Simulation summary

formula & system & functional & remark & result \\
\hline
amorphous SiO₂ surface bearing 4.1 OH groups per nm² & bis(tert-butylimido)bis(dimethylamido)molybdenum adsorbed on a full inhibitor layer of acetic acid (bound by AcOH + OH* → C2H3O2* + H2O; 3.4 per nm²), less one molecule per cell,, lateral cell area 1.45 nm², under 10 Pa of gas & transition-state theory on rev-vdW-DF2//r2SCAN+rVV10 & not checked against measurements; one patch of a glass that a learned potential made; the slab has a lower form; with estimated vibrations & log10 of the equilibrium fractional coverage by the intact molecule, ignoring reactions (250 °C) -8.9 \\
gaseous NiCl & name: nickel monochloride & binary-encounter-Bethe (BEB) theory on Hartree-Fock orbitals with an ωB97M-V threshold & not checked against measurements; its ionization threshold is unsure; Hartree-Fock's electronic state may differ from DFT's; an electronic state is unsure & total electron-impact ionization cross section at 70 eV 7.44 Å²; total electron-impact ionization cross section at 100 eV 7.34 Å²; total electron-impact ionization cross section at 200 eV 6.20 Å²; total electron-impact ionization cross section at 500 eV 3.98 Å²; total electron-impact ionization cross section at 1000 eV 2.54 Å² \\